First-principles data

GGA-PBEsol gives the (110) facet of galena (PbS) (t_film = 10.4 Å) a theoretical Eg of 0.00 eV. As measured, bulk PbS (Fm-3m) has a band gap of 0.41 eV (bulk).

GGA-PBEsol predicts that the (001) surface of PdSi (space group P213) (7.2 Å film) has a WF of 4.66 eV.